Simulation summary

Eu3S4 (space group I-43d); r²SCANh; m_spin(Eu) 6.41 μB
Eu3Fe5O12 (space group Ia-3d); revPBE+D3; m_spin(Eu) 6.13 μB; m_spin(Fe) 3.27 μB
rock-salt EuTe (space group Fm-3m); BEEF-vdW; m_spin(Eu) 6.92 μB [experiment: ordered moment 6.94 μB (NaCl type, for Eu, extrapolated to 0 K)]
Eu2ZnGe2OS6 (space group P-42_1m); revPBE+D3; m_spin(Eu) 6.71 μB
KEuGeS4 (space group P2_1); BEEF-vdW; m_spin(Eu) 6.49 μB
EuIn2As2 (space group P6_3/mmc); HSE06+D3; m_spin(Eu) 6.91 μB
rock-salt EuS (space group Fm-3m); DFT-r2SCAN; m_spin(Eu) 6.73 μB